Calculated properties

r2SCAN meta-GGA gives the Be–Si complex (Be_Ga–Si_Ga) in beta-Ga2O3 in C2/m (net charge 0, at the Ga lattice position having 4 O atoms 1.84 to 1.87 Å away) a net Bader charge of one oxygen atom located 3.0 Å from the center of the defect, for the lower-valued of 2 kinds of site there of -1.47 e, a partial charge q from Bader analysis of one O atom 3.0 Å away from the defect center, the higher in signed value of 2 types there of -1.40 e, a net atomic charge from Bader analysis for one Ga atom 3.5 Å from the center of the defect of 1.99 e, a Ga Bader charge (mean of 2 atoms, 4.1 Å from defect centre) of 1.98 e, a Ga Bader charge (mean of 2 atoms, 4.2 Å from defect centre) of 2.00 e and a net atomic charge from Bader analysis for one Ga atom 4.4 Å from the center of the defect of 1.91 e.
r2SCAN meta-GGA gives an O atom (bonded to 1 In and 2 Ga; 3.57 Å from the defect) at an O vacancy holding two H (charge +2; as one H on metal and a hydroxyl; the missing O was bonded to 1 In and 2 Zn; nearest metals Zn at 1.9 Å, Zn at 2.0 Å, In at 2.1 Å, In at 3.3 Å and Ga at 3.4 Å) in amorphous In-Ga-Zn oxide (In:Ga:Zn = 3:1:2) (remark: not checked against measurements; a learned potential made the glass; without the cell's charged background, about 0.2 eV higher per unit of positive charge; with the core hole its sign may differ) an initial-state chemical shift of the O 1s binding energy from its mean in the defect-free film of 0.17 eV and an O 1s binding energy shift in the initial-state approximation, relative to the same atom without the defect of 0.01 eV.
r2SCAN meta-GGA predicts that Zn_Hf point defect close to the interface of amorphous HfO2 on amorphous In3GaZn2O8 (6-coordinated site (all O) in amorphous HfO2, 5.4 Å away from interface 1) (remark: one site in one model; a metastable level in HSE06; involves a charge at which the stack's own anions bond to each other; the same calculation in HSE06 missed its lab check) has a Fermi level above the amorphous In3GaZn2O8 VBM at which charge states 0 and -1 have equal formation energy of 0.54 eV.
TASK on r2SCAN+rVV10 geometries gives Mo-site-doped 2H-MoTe2 (P63/mmc) with an atomic ratio V/(Mo + V) of 4.17% (5.4×10²⁰ cm⁻³) (ordered uncharged dopants in a bulk layered crystal, r2SCAN+rVV10-optimized lattice of the undoped material, spin-orbit effects ignored) (remark: the same calculation in HSE06 missed its lab check) a m_opt,c of the pristine host under rigid-band hole doping to the same carrier concentration of 2.01 m0 and a m*_opt ⊥ c (rigid-band model of the undoped host at the same hole density) of 0.926 m0.
ωB97X-D3(BJ) gives the protonolysis reaction SiCl(CH3)(OH)2(g) + H2O(g) → SiCl(OH)3(g) + CH4(g) an entropy of activation at 298 K and 1 bar (singlet pathway, from separated reactants) of -179.9 J/(mol K) and a change in zero-point energy on going from the free reactants to the singlet transition state of 4.8 kJ mol⁻¹.
r2SCAN meta-GGA gives a Zn atom (bonded to 4 O at 1.96 to 2.12 Å) in a-InGaZnO (In:Ga:Zn = 1:2:1) (defect-free quenched configuration #8) (remark: such values missed their lab check; a learned potential made the glass) a ⁶⁷Zn quadrupole coupling constant (C_Q) of -20.8 MHz and a η_Q of 0.76.
rev-vdW-DF2 gives SiCH2CHCH2* on NiSi(010) (Ni/Si termination, cell with b < a < c) a minimum adsorbate–surface C–Si distance of 1.93 Å, a minimum adsorbate–surface Si–Ni distance of 2.28 Å, a d_min(Si_ads-Si_surf) of 2.31 Å, a longest carbon-hydrogen bond length in the adsorbate of 1.11 Å, a longest C-C bond length in the adsorbate of 1.54 Å and a carbon–silicon bond length in the adsorbate of 1.96 Å.
r2SCAN+rVV10 predicts that the Sn cluster of 5 atoms on β-Si3N4(10-10) carrying 4.5 NH2/nm² and 4.5 NH/nm² (most stable structure located, not reacted with the substrate) (remark: this method missed its lab check; may include a change of the surface itself) has an energy gain per atom on clustering of isolated adatoms (positive if clustering is favorable) of 1.36 eV and a detachment energy of one atom to an isolated adatom of 2.00 eV.
r2SCAN ΔSCF on r2SCAN+rVV10 geometries gives a Cl atom (in ClZr; bonded to Zr) of the adsorbed product of the step O-H* + (O)2ZrCl2* → (O)3ZrCl* + HCl (earlier: ZrCl4 binds at O-H and loses Cl as HCl, then the grafted group loses Cl as HCl to another O-H) on hydroxyl-covered (0001) face of alpha-Al2O3 bearing 15.3 bridged OH groups per square nanometre (adsorption density 0.73 nm⁻²) (remark: its lab check passed, but had no case like this; the product may have lower forms) an E_B(Cl 2p3/2) (adsorbate-free surface E_vac = 0, calibrated to one experimental line) of 202.83 eV.
HSE06 hybrid DFT gives an Os atom occupying a Ga lattice site (Os_Ga) in As1 Ga1 (charge 0, spin 1/2, about C3v symmetry, nucleus: Os with 4 As at 2.38 to 2.40 Å, part of the defect and with the most spin) (remark: sensitive to the k-mesh) a Voronoi atomic spin population ρ of 0.544 electrons, a PAW-sphere s spin population of the atom of 0.030 electrons, a p-orbital spin population in the atom's PAW sphere of 0.013 electrons, an atomic d spin population ρ_d (PAW sphere) of 0.401 electrons and a N_f↑ − N_f↓ in the atom's PAW sphere of -0.002 electrons.
r2SCAN+rVV10 gives the tetragonal polymorph of Hf0.5Zr0.5O2 (P42/nmc) with 6.25% of its cation sites taken by La and 6.25% by Ta (Hf14Zr14La2Ta2O64 SQS supercell, one configuration, matched to the polar phase's (001) plane at +2% biaxial strain, own lowest-energy orientation) (remark: the tetragonal cell is distorted, and is tetragonal only on average) a mass density of 7.940 g cm⁻³ and an effective frequency of the polar lattice vibrations of 323 cm-1.
HSE06 hybrid DFT predicts that Si_Hf near the o-phase Hf0.5Zr0.5O2(100)/amorphous SiO2 heterointerface (o-Hf0.5Zr0.5O2, d = 6.3 Å from interface 1, 7 O neighbours) (remark: one site in one model; a metastable level; this method missed its lab check; includes rebonding) has a total mass-weighted displacement, +1/0 of 9.0 amu^½ Å.
PBE0-D3(BJ)/SMD//B3LYP-D4 with no outer waters gives the aqueous conversion of [Ti(C4H5O6)(OH)2(H2O)2]⁺ (distorted octahedral, singlet, ligand bound by 1 alcohol O and 1 alcohol OH, protonated at carboxyl O ×2 and coordinated alcohol O) to [Ti(C4H4O6)(OH)(H2O)3]⁺ (octahedral, singlet, ligand bound by 1 alcohol O and 1 carboxyl O, protonated at alcohol O and carboxyl O) (balanced by liquid water; ligand, in any protonation state: L-tartrate) (remark: not checked against measurements) a standard free energy change ΔG° at 25 °C of -3.3 kJ mol⁻¹.
r2SCAN+rVV10 gives a C atom (bonded to 3 H and Hf) of intact adsorbed HfCp2Me2 on dried amorphous SiO2 surface with strained, exposed Si and a free OH density of 1.4 nm⁻² (adsorption density 0.69 nm⁻²) (remark: one small patch, and a learned potential made the glass; the surface is metastable, as it has a lower form; partly dissociated, with a bond stretched by over 18%; at best metastable, as a reacted form is lower) a min. C-H bond distance of 1.09 Å, a maximum bond distance r_max(C–H) of 1.10 Å, a r(C-Hf) of 2.24 Å and a vertical position with respect to the top non-H surface atom prior to adsorption of 3.7 Å.
RPBE on rescaled rev-vdW-DF2 geometries predicts that diffusion of subsurface N toward the Al-terminated NiAl(100) surface (N_sub → N_ads between lowest-energy sites, starting depth ≤ 2.15 Å, weakest-bound of 7 adatoms per cell (10.6 nm⁻²), the rest coadsorbed) (remark: not checked against measurements; metastable, as a structure with another adatom moved lies lower; not the effective barrier, as the route passes a lower minimum that would trap the atom) has an energy of the saddle point relative to the starting site, without zero-point energy of 2.90 eV.
r2SCAN+rVV10 predicts that SiHMe3 adsorbed on bare hexagonal La2O3(0001) (adsorbed without dissociation, 0.83/nm²) (remark: at best metastable, as a reacted form is lower in r2SCAN+rVV10) has a shortest H-La bond length between adsorbate and surface of 2.68 Å.
RPBE//rev-vdW-DF2 predicts that adsorbed SiH2I on tetragonal WSi2(112) (Si termination, 14.5 F/nm² preadsorbed) (1.24 nm² of surface per periodic cell) (remark: the same calculation in rev-vdW-DF2 missed its lab check on clean surfaces; the surface itself rearranges; the layer rearranges into a lower form than its reference; the layer has a lower arrangement that the search missed; may include a further rebuilding of the surface) has an energy of formation from SiH4(g), HI(g) and H2(g) of 0.52 eV.
PBE0-D3(BJ)//ωB97X-D3(BJ) predicts that the gas-phase dissociative electron attachment e⁻ + AsH2(NiPr2) → AsH(NiPr2) + H⁻ (remark: not checked against measurements) has a reaction threshold energy from thermochemistry at 0 K of 2.06 eV.
RPBE//r2SCAN+rVV10 predicts that the reaction Pt(MeCp)Me3 → Pt(MeCp)Me2* + Me* (dissociative adsorption) on bare Cu(111) (0.88 nm² cell) (remark: r2SCAN+rVV10 missed its lab check on barriers; a higher saddle may lie on the way; crowded by its periodic images) has a surface reaction barrier from the adsorbed reactant, E_act of 0.14 eV, a ΔE‡ measured from the infinitely separated reactants of 2.20 eV and an energetic span of the reaction path (largest rise from any state to a later one) of 2.20 eV.
HSE06 on r2SCAN geometries predicts that a Zn atom (bonded to 4 O; 3.93 Å from the defect) at an O vacancy holding one H (charge +1; as H on metal; the missing O was bonded to 4 Zn; nearest metals Zn at 1.9 Å, Zn at 2.0 Å, Zn at 2.0 Å, Zn at 3.0 Å and Zn at 3.5 Å) in amorphous In-Zn oxide (In:Zn = 1:3) (remark: such values missed their lab check; a learned potential made the glass; the sign means little, as η is near 1) has a ⁶⁷Zn quadrupole coupling constant (C_Q) of -23.0 MHz.
DLPNO-CCSD(T)/CBS//B3LYP-D4 plus ωB97M-V/SMD solvation predicts that the aqueous cleavage of the Si-Si bond of Si(SiH3)(OH)2-SiH3 (a cluster model of silicon) by F⁻ (no further explicit waters, etchant at 1 mol/L, associative path) (remark: this method missed its lab check; with so few waters the separated reactants lie too high, so the etchant seems too reactive) has a ΔG_RC relative to isolated reactants (T = 25 °C) of -40.3 kJ mol⁻¹, a free energy of the Si–F bond-forming transition state TS1 relative to the isolated reactants at 25 °C of -20.8 kJ mol⁻¹, a free energy of intermediate 1 (adduct) at 25 °C with respect to the separated reactants of -52.6 kJ mol⁻¹, a Gibbs energy change from the separated reactants to transition state 2 (Si–Si bond scission) at 25 °C of -48.2 kJ mol⁻¹, a Gibbs free energy change at 25 °C from the separated reactants to the second intermediate, with the bond broken and a new group bonded to the central atom of -57.6 kJ mol⁻¹ and a ΔG(TS3, H transfer) vs. separated reactants at 25 °C of -52.2 kJ mol⁻¹.
r2SCAN+rVV10 predicts that the 8-formula-unit SrTiO3 perovskite supercell with 1 Pb substituted for Sr (stress-free, space group R3) (remark: not checked against measurements) has a maximum oxygen offset with respect to its site in the ideal structure of 0.13 Å.
rev-vdW-DF2 gives the reaction MoO2(acac)2* → MoO2(CH3C(O)CC(CH3)O)(acac)* + H* on Mo(110) precovered with 9.1 O per nm² (1.75 nm² cell, acac: acetylacetonate) (remark: the barrier may be too high, as the path starts above the reactants' lowest state) a TS C···H distance (bond cleavage) of 1.66 Å, a magnitude of the imaginary vibrational wavenumber at the saddle point, slab kept rigid of 1057 cm-1, a net Bader charge of the adsorbate at the transition state of -2.24 e and a zero-point energy correction to the forward activation energy of -0.17 eV.
HSE06 on r2SCAN geometries gives a lattice Ga atom given an initial recoil energy in As2 Ga1 In1 (CuAu-ordered zinc blende, 4 As nearest neighbours, 144-atom supercell at 0 K, recoil along [0.79 -1 -0.08], 30° from the nearest bond direction, impact parameter 0.6 Å to the Ga atom 4.1 Å ahead, single trajectory, 13.1 eV recoil energy) (remark: not checked against measurements) a maximum potential energy along the trajectory relative to the perfect crystal of 10.78 eV.